Relaxed structures from a DFT study of the gas-phase abstraction Ir(MeCp)(chd) + Cl → Ir(cyclo[CH2CHCHCHCHCH])(MeCp) + HCl; chd: 1,3-cyclohexadiene

They can include metastable forms and fragments. Learned potentials proposed many of the starting structures.

The reactants' complex (12 C, 1 Cl, 15 H and 1 Ir atoms, doublet), relaxed in ωB97X-D3(BJ):
29
pbc="F F F"
Ir 0.268 0.125 -0.368
C 1.367 -0.996 -3.324
H 0.36 -1.324 -3.617
H 1.872 -1.85 -2.852
H 1.926 -0.709 -4.229
C 1.291 0.164 -2.378
C 2.24 0.472 -1.343
H 3.137 -0.1 -1.112
C 1.774 1.64 -0.657
H 2.275 2.142 0.17
C 0.561 2.078 -1.308
H -0.025 2.958 -1.043
C 0.29 1.186 -2.386
H -0.566 1.228 -3.059
C -0.484 1.005 1.424
H -0.038 2.001 1.521
C -1.956 0.946 1.535
H -2.523 1.849 1.292
C -2.588 -0.174 1.917
H -3.682 -0.179 1.979
C -1.875 -1.467 2.188
H -2.348 -1.981 3.042
H -2.039 -2.117 1.312
C -0.364 -1.321 2.44
H 0.146 -2.257 2.169
H -0.192 -1.168 3.521
C 0.299 -0.139 1.752
H 1.324 0.045 2.093
Cl -0.45 -2.057 -0.677
